First-principles data

diamond (C), Mg–Be complex (Mg_C–Be_C), charge +1, spin 1/2, about Cs symmetry, nucleus: C with 4 C at 1.48 to 1.55 Å, 1.48 Å from the atom with the most spin, mean of 2 alike by r2SCAN on HSE06 geometries (remark: in a test radical the isotropic part was over 25% off the all-electron value) => isotropic ¹³C hyperfine coupling constant -13.6 MHz, dipolar ¹³C hyperfine coupling constant T (A∥ = a_iso + 2T) 1.46 MHz
4H-SiC, Ge–F complex (Ge_Si–F_C), 4H polytype, charge 0, spin 1/2, on the hexagonal site of Si and the quasi-cubic site of C, about C1 symmetry, nucleus: C with 4 Si at 1.83 to 1.88 Å, 1.83 Å from the atom with the most spin by DD-PBE0 on HSE06 geometries => isotropic ¹³C hyperfine coupling constant 24.8 MHz, dipolar ¹³C hyperfine coupling constant T (A∥ = a_iso + 2T) 2.47 MHz, Voronoi spin population of the atom 0.033 electrons